DFT results

- gallium zinc oxide (amorphous, 2 Ga per 1 Zn), O atom (bonded to 3 Ga; 3.14 Å from the defect) at interstitial H (charge -1; as a hydroxyl; nearest metals Ga at 2.3 Å, Zn at 2.4 Å, Ga at 2.5 Å, Ga at 2.5 Å and Zn at 2.7 Å): HSE06 on r²SCAN geometries (remark: such values missed their lab check; a learned potential made the glass; metals trap two of the electrons; includes a lasting rearrangement of the glass) electric quadrupole coupling constant C_Q of the O-17 nucleus 5.63 MHz